Calculated properties

optB88-vdW//rev-vdW-DF2 gives the reaction SiH2I2* → SiH2I* + I* on Si-terminated NbSi2(10-12) precovered with 7.8 CH3 per nm² (1.53 nm² cell) (remark: the same calculation in rev-vdW-DF2 missed its lab check on clean surfaces' barriers; the surface itself rearranges; an adsorbed state may be short-lived; the saddle has no imaginary mode on a rigid slab; the layer rearranges into a higher form than its reference, and a lower one may exist; may include a further rebuilding of the surface; an earlier saddle may be higher) a reverse activation energy relative to the separately adsorbed products of 1.53 eV. DFT-r2SCAN gives substitutional P on the Si sublattice with added H, close to the interface of SiO₂ on Si(001) (model 3) (7.7 Å into the Si from interface 1) (remark: one site in one model; the passivant doesn't stay bonded at the defect; this method missed its lab check) an equilibrium Si-H bond length, charge state 0 of 1.613 Å, a harmonic Si-H stretch wavenumber, charge state 0 of 1383 cm^-1, a harmonic ω(Si-D) at charge state 0 of 995 cm^-1 and a Si-D local vibrational mode (LVM) frequency with anharmonic correction, charge state 0 of 920 cm^-1. r²SCAN+rVV10//rev-vdW-DF2 predicts that CH₃CH(CH₃)OH* → CH₃C(CH₃)OH* + H* on Mo(110) precovered with 2.7 CH₂CHCH₂/nm² (1.12 nm² cell) (remark: the same calculation in rev-vdW-DF2 missed its lab check on clean surfaces' barriers) has an energy barrier for the surface reaction from the adsorbed initial state of 1.21 eV, an energy of the activated complex relative to the reactant in the gas phase of 0.38 eV and a change in transition-state energy from the clean surface, with both energies relative to the gas of 0.66 eV. DFT-r2SCAN predicts that F at a vacancy trap on the Al sublattice of hexagonal Ti₂AlC (titanium aluminum carbide) (P6₃/mmc, No. 194) (remark: not checked against measurements) has a log₁₀(N_vac/N_host) for a trapped F fraction of 0.5 at T = 100 °C of -24.5, a log₁₀(N_vac/N_host) for a trapped F fraction of 0.5 at T = 400 °C of -13.8 and a log₁₀(N_vac/N_host) for a trapped F fraction of 0.5 at T = 800 °C of -8.8. DFT-HSE06 gives a N_O-Si_Al pair in theta-alumina (C2/m, No. 12) (charge +1, spin 1/2, on the Al site with 4 O at a mean 1.77 Å and the O site with 3 Al at a mean 1.79 Å, about C1 symmetry) a N↑ − N↓ summed over all Al atoms of -0.01 electrons, a N↑ − N↓ summed over all N atoms of 0.83 electrons, a N↑ − N↓ summed over all O atoms of 0.17 electrons and a N↑ − N↓ summed over all Si atoms of 0.01 electrons. LAK ΔSCF on r²SCAN geometries predicts that a Zn atom (neighbours O at 1.95, 2.02 and 2.02 Å; H at 1.60 Å; nearest metal Zn at 2.77 Å; 1.6 Å from the defect) at an O vacancy holding one H (charge +1; as H on metal; the missing O was bonded to 1 In and 2 Zn; nearest metals Zn at 1.8 Å, Zn at 1.9 Å, In at 2.4 Å, In at 3.4 Å and Zn at 3.5 Å) in In-Zn-O in the amorphous phase (In:Zn at. ratio 1:1) (remark: not checked against measurements; a learned potential made the glass; without the cell's charged background, about 0.2 eV higher per unit of positive charge) has a zinc 2p core-level binding energy minus its mean value in the film without defects of 0.40 eV. r²SCAN+rVV10 gives a surface O atom (bonded to H and Sn, and to Zn of the adsorbate; 0.1 Å above the adsorbate-free surface's top heavy atom; one of 2 alike) beside the adsorbed product of the step O-H* + O-ZnEt* → (O)2Zn* + C2H6 (earlier: ZnEt2 binds at O-H and loses Et as C2H6) on hydroxylated rutile SnO2(110), with 4.7 terminal OH and 4.7 bridging OH per nm² (coverage 0.78 per nm²) (remark: the product may have lower forms) an oxygen–hydrogen bond length of 0.97 Å, an oxygen–tin bond length of 2.08 Å and an O(surface)-Zn(adsorbate) bond distance of 2.02 Å. HISS gives C on Si's site near the interface of SiO2 on the polar faces of 4H-SiC (0.9 Å into the amorphous SiO2 from interface 2, the C face, (000-1), of 4H-SiC against SiO2, at a site bonded to 1 C + 3 O) (remark: one site in one model; one charge is only metastable; the same calculation in HSE06 missed its lab check) a position of the 0/-1 charge transition level relative to the valence-band maximum of 4H-SiC of 5.57 eV, a position of the 0/-2 charge transition level relative to the valence-band maximum of 4H-SiC of 4.95 eV and a position of the -1/-2 charge transition level relative to the valence-band maximum of 4H-SiC of 4.32 eV. DFT-PBEsol predicts that the band of the Ge-Si stretch of Si bonded to three Cl and Ge (mixed with the symmetric Si-Cl stretch of Cl bonded to Si; skeletal bend at Si bonded to three Cl and Ge; one mode per cell) at the reacting site after the step SiCl2(g) + Cl* → SiCl3* (at a surface Ge atom next to Si) on Cl-passivated Si(001)-2×1 (2.4 nm² cell) (remark: not checked against measurements; the product may have lower forms) has an infrared intensity I⊥ (per cell, field perpendicular to the surface plane) of 0.4 km/mol. G0W0@ωB97X-D3(BJ)//ωB97X-D3(BJ) predicts that gaseous PMe2(NHtBu) (name: (tert-butylamino)dimethylphosphine) (remark: not checked against measurements) has an ionization energy of occupied level 14, counted from the highest, degenerate levels grouped of 22.3 eV, an ionization energy of occupied level 15, counted from the highest, degenerate levels grouped of 23.1 eV, an ionization energy of occupied level 16, counted from the highest, degenerate levels grouped of 24.6 eV and an ionization energy of occupied level 17, counted from the highest, degenerate levels grouped of 27.7 eV. DFT-HSE06 gives Ge_Cd in cubic cadmium telluride (net spin 0 μB at charge +2 and 1 μB at charge +1) (remark: such barriers missed their lab check, and real ones can be far lower) a Marcus activation energy for electron capture by the defect in charge state +2 of 0.24 eV, a hole capture barrier Eb (classical, CCD, initial charge state q = +1) of 0.02 eV and a Marcus activation energy for hole capture by the defect in charge state +1 of 0.01 eV. r²SCAN-D4//ωB97X-D3(BJ) predicts that the gas-phase proton-transfer reaction AlHCl₂ + H₂ → AlH₂Cl + HCl has a H(products) − H(reactants) at 298 K of 153.1 kJ mol⁻¹.